Calculated properties

Calculations on the nickel tin phosphide Ni2SnP in Pnma, no. 62 (r2SCAN structure, axes b < c < a) with r2SCAN + Boltzmann transport with a constant mean free path (remark: this method missed its lab check; so anisotropic that a polycrystal's value can lie far from the mean) yield an apparent carrier concentration from the magnitude of the mean Hall coefficient at 295 K of 4.74 ×10²² cm⁻³ and a Hall mobility at 295 K divided by the mean free path in nm of 0.860 cm²/Vs.
Calculations on F at the asymmetric 52.2° grain boundary (3 -4 0)/(2 -11 10) (Σ75) in fcc Rh (lowest arrangement found, 3.69 solute atoms per nm²) with r2SCAN meta-GGA (remark: the solute changed the boundary's structure) yield a smallest distance between an fluorine atom and any rhodium atom of 2.02 Å, a mean QTAIM charge of the F solute atoms of -0.65 e and an average Voronoi volume per F solute atom of 14.1 Å^3.
With optB88-vdW//rev-vdW-DF2, we obtain for the reaction Ru(acac)2(CO)2* + H* → Ru(acac)(CO)2* + Hacac* on Ru/Si-terminated CsCl-type RuSi(110) (Hacac: acetylacetone (enol), acac: acetylacetonate) (remark: this method puts whole depositions too far uphill) a reaction energy E_rxn, non-interacting separate adsorbates of -1.41 eV.
With r2SCAN meta-GGA, we obtain for an O atom (bonded to 4 In; 3.41 Å from the defect) at an O vacancy (charge 0; the missing O was bonded to 3 In and 1 Zn; nearest metals In at 1.5 Å, Zn at 1.8 Å, In at 2.3 Å, In at 2.9 Å and Zn at 3.3 Å) in amorphous In-Ga-Zn-O (In:Ga:Zn = 5:1:6) (remark: not checked against measurements; a learned potential made the glass; with the core hole its sign may differ) a ΔE_B(O 1s, initial state) with respect to the pristine-film O average of 0.24 eV and an initial-state chemical shift of the O 1s XPS binding energy from the same atom's defect-free value of -0.05 eV.